Q: What does PBE give for the ordered PdGe₀.₅Si₀.₅(001) surface (P2₁) (film thickness 10.7 Å) (remark: doubtful: the cells may differ in a second way, such as a distortion that only some of them made, so their differences needn't come from the stated change)?
A: The surface energy is 0.58 J/m2.

Task: estimate the PBE result for the Fe2 Ni1 O3(001) surface (I4/mmm) (film thickness 6.5 Å).
Answer: surface energy 0.34 J/m2

Q: What does rSCAN give for the aluminum arsenide(110) surface (film thickness 10.1 Å) (remark: doubtful: it includes the strain energy of another functional's geometry)?
A: The surface energy is 0.85 J/m2.

Task: estimate the MACE-MPA-0 (machine-learned potential) result for the Co2 Hf1 Si2(100) surface (I4/mmm) (film thickness 7.4 Å).
Answer: surface energy 2.41 J/m2

Task: estimate the r2SCAN result for the C1 Cs1 N1(010) surface (Amm2) (film thickness 14.4 Å).
Answer: surface energy 0.16 J/m2

Task: estimate the PW91 result for the gamma-lithium aluminate(001) surface (film thickness 4.7 Å) (remark: doubtful: it includes the strain energy of another functional's geometry).
Answer: surface energy 1.61 J/m2

Task: estimate the PBEsol+U result for the corundum vanadium sesquioxide(0001) surface (film thickness 9.5 Å) (remark: doubtful: it includes the strain energy of another functional's geometry).
Answer: surface energy 2.51 J/m2

Task: estimate the RPBE result for the Hf1 S1 Si1(100) surface (P4/nmm) (film thickness 5.3 Å) (remark: doubtful: it includes the strain energy of another functional's geometry).
Answer: surface energy 1.54 J/m2

Task: estimate the revPBE result for the B32 LiZn(111) surface (film thickness 7.1 Å) (remark: doubtful: it includes the strain energy of another functional's geometry).
Answer: surface energy 0.85 J/m2

Task: estimate the PET-OMat-S (machine-learned potential) result for the C6 Ti5 V1(010) surface (C2/m) (film thickness 4.5 Å).
Answer: surface energy 3.45 J/m2

Task: estimate the r²SCAN+rVV10 result for the Cd1 Hf2(001) surface (I4/mmm) (film thickness 13.7 Å).
Answer: surface energy 2.93 J/m2

Task: estimate the PET-OMAD-S (machine-learned potential) result for the (110) surface of chalcopyrite CuInSe2 (I-42d) (4.1 Å film).
Answer: surface energy 0.34 J/m2

Q: What does PW91 give for the beta-antimony tetroxide(001) surface (film thickness 9.2 Å) (remark: doubtful: it includes the strain energy of another functional's geometry)?
A: The surface energy is 1.28 J/m2.

Task: estimate the PET-OMat-S (machine-learned potential) result for the Hg1 Ru2 Si1(110) surface (P4/mmm) (film thickness 8.3 Å).
Answer: surface energy 1.41 J/m2

Q: What does BLYP give for the Co1 Fe2 Ni1(110) surface (P4/mmm) (film thickness 6.0 Å) (remark: doubtful: it includes the strain energy of another functional's geometry)?
A: The surface energy is 1.49 J/m2.

Task: estimate the PBEsol result for the (001) surface of MoSi2-type Au2Al (I4/mmm) (17.5 Å film).
Answer: surface energy 1.48 J/m2

Q: What does r2SCAN give for the Nb1 Ru2 Ti1(110) surface (P4/mmm) (film thickness 4.3 Å) (remark: doubtful: it includes the strain energy of another functional's geometry)?
A: The surface energy is 2.29 J/m2.

Q: What does PBEsol give for the Ge1 Si1 W1(0001) surface (P3₂12) (film thickness 8.9 Å)?
A: The surface energy is 1.79 J/m2.

Q: What does PBE+D3(BJ) give for the Cu1 Ga1 S1 Te1(112̄0) surface (R3m) (film thickness 6.0 Å) (remark: doubtful: it includes the strain energy of another functional's geometry)?
A: The surface energy is 0.51 J/m2.

Q: What does PBE give for the Cd2 Pb1 S3(100) surface (Imm2) (film thickness 6.3 Å) (remark: doubtful: it includes the strain energy of another functional's geometry)?
A: The surface energy is 0.23 J/m2.

Q: What does LDA give for the (010) surface of SnS (Pnma) (10.0 Å film) (remark: doubtful: it includes the strain energy of another functional's geometry)?
A: The surface energy is 0.56 J/m2.

Q: What does PBE give for the (100) surface of Zn3STe2 (I-4m2) (4.2 Å film)?
A: The surface energy is 0.20 J/m2.

Task: estimate the PBEsol result for the (110) surface of chalcopyrite CuGaTe2 (I-42d) (6.4 Å film).
Answer: surface energy 0.38 J/m2

Task: estimate the PBE result for the (10-11) surface of PtAs2 (P-3m1) (7.8 Å film).
Answer: surface energy 0.55 J/m2